DFT results

The reaction O-H* + HfCp2Me2 → O-Hf(C5H5)2Me* + CH4 (HfCp2Me2 = bis(cyclopentadienyl)dimethylhafnium) at a full inhibitor layer of (dimethylamino)trimethylsilane (bound by SiMe3(NMe2) + H* → SiC3H9* + C2H7N; 2.8 per nm²) on amorphous SiO2 with 4.1 OH/nm² (at a gas pressure of 10 Pa, in a 1.45 nm² simulation cell) was studied in transition-state theory on rev-vdW-DF2//r2SCAN+rVV10 (remark: not checked against measurements; an upper limit; from a constrained structure, not a true saddle; one patch of a glass that a learned potential made; the slab has a lower form; the true top may be higher; with estimated vibrations), where its Arrhenius activation energy of the reaction from the adsorbed state (250 °C) equals 2.68 eV, its log10 of the rate constant of the reaction from the adsorbed state in s⁻¹ (250 °C) equals -13.8 and its log10 of the reaction probability per collision (250 °C) equals -27.9.

Within transition-state theory on r2SCAN+rVV10, the reaction Ru(tmm)(CO)3 → Ru(tmm)(CO)2* + CO (Ru(tmm)(CO)3 = tricarbonyl(trimethylenemethane)ruthenium) at a full inhibitor layer of benzotriazole (bound by benzotriazole + NH2* → C6H4N3* + NH3; 3.4 per nm²) on a-Si3N4 with 4.3 NH2/nm² and 4.3 NH/nm² (at a gas pressure of 10 Pa, in a 1.16 nm² simulation cell) (remark: not checked against measurements; from a constrained structure, not a true saddle; its edge-sharing tetrahedra may be unusually reactive; one patch of a glass that a learned potential made; the slab has a lower form; with estimated vibrations) is found to have a Arrhenius activation energy of the reaction from the adsorbed state (250 °C) of 3.59 eV, a log10 of the prefactor of the reaction from the adsorbed state in s⁻¹ (250 °C) of 13.5, a log10 of the rate constant of the reaction from the adsorbed state in s⁻¹ (250 °C) of -21.1 and a log10 of the reaction probability per collision (250 °C) of -33.9.

Within transition-state theory on HSE06-D3(BJ)//r2SCAN+rVV10, the reaction [C5H9O2]* + Mo(CO)6 → [C5H9O2]Mo(CO)5* + CO at a full inhibitor layer of pivalic acid (bound by tBuCOOH + OH* → C5H9O2* + H2O; 3.6 per nm²), less one molecule per cell, on amorphous Al2O3 with 7.2 OH/nm² (at a gas pressure of 10 Pa, in a 1.11 nm² simulation cell) (remark: not checked against measurements; one patch of a glass that a learned potential made; the slab has a lower form; with estimated vibrations) is found to have a Arrhenius activation energy of the reaction from the adsorbed state (250 °C) of 1.79 eV, a log10 of the rate constant of the reaction from the adsorbed state in s⁻¹ (250 °C) of -5.0, a log10 of the reverse rate constant in s⁻¹ (250 °C) of 8.0 and a log10 of the reaction probability per collision (250 °C) of -16.8.